Simulation summary

| Formula | System | Theory | Remark | Result |
|---|---|---|---|---|
| NH2/NH-terminated β-Si3N4(0001) (6.0 and 6.0 nm⁻², respectively) | etch step (*N)2(*NH)Si(NH2) + HCl(g) + H2O(g) → (*N)2(*NH)SiCl + H2O(g) + NH3(g) (HCl replacing NH2, with H2O as the proton's relay), A = 1.50 nm² per surface cell | r2SCAN+rVV10 | this method missed its lab check on barriers; a higher saddle may lie on the way; the saddle covers only a later part of the step; the saddle covers only part of the step | reverse barrier (from the adsorbed products) 1.53 eV |
| α-cristobalite SiO2(101) slab terminated by 4.9 single Si–OH groups per nm² of surface | etch step (*O)SnF3 + HF(g) + H2O(g) → *OH + H2O(g) + SnF4(g) (HF breaking the last Sn-O back bond, with H2O as the proton's relay; once the site has reacted with 2 HF; Sn in place of the reacting Si atom; the site also has a dative bond to *OH), 1.63 nm² slab model | HSE06-D3(BJ)//r2SCAN+rVV10 | r2SCAN+rVV10 missed its lab check on barriers; a barrierless path may exist; a higher saddle may lie on the way; other bonds change too; the saddle covers only a later part of the step; the saddle covers only part of the step | reverse barrier (from the adsorbed products) 0.69 eV |
| otherwise hydrogen-terminated Si(001) 2x1 surface | reaction BH3(g) → BH2* + H* (dissociative adsorption) at the two atoms of one dimer (bare Si and bare Si), lateral cell area of 2.36 nm² | HSE06-D3(BJ)//r2SCAN+rVV10 with a CCSD(T) cluster correction | r2SCAN+rVV10 missed its lab check on barriers; a higher saddle may lie on the way; the saddle covers only a later part of the step; the saddle covers only part of the step | reverse barrier 0.10 eV |
| Si0.5Ge0.5(100)(2×1) with two Cl per dimer (one on each atom) | etch step (*Si)GeCl3 → *SiCl + GeCl2(g) (GeCl2 leaving; once the site has reacted with 2 HCl), cleaving the 2.15 and 2.43 Å bonds of the Ge initially bound to Cl (2.15, 2.15, 2.15 Å) and Si (2.43 Å), 1.22 nm² slab cell | rev-vdW-DF2//r2SCAN+rVV10 | r2SCAN+rVV10 missed its lab check on barriers; includes the strain of a crowded layer; may include the relief of strain in an etched pit; one random arrangement of the alloy | reverse barrier (from the adsorbed products) 0.96 eV |